| Formula | Symmetry | Method | Remark | Energy of mixing ΔE_mix (reference states: TiO2 and HfO2, both in space group P42/mnm) [meV atom⁻¹] |
|---|---|---|---|---|
| ordered Hf0.75Ti0.25O2 | Immm, orthorhombic | LDA | doubtful: it includes the strain energy of another functional's geometry | 19.25 |